Computed values

compound & space group & functional & remark & oxidative stability limit versus sodium [V] & lower limit of the electrochemical stability window vs. Na [V] & span of the voltage stability range referenced to Na [V] \\
\hline
rhombohedral Br6 Gd1 Na3 & R$\bar{3}$ & r²SCAN+rVV10 & the crystal is unstable & 3.51 & 1.62 & 1.89 \\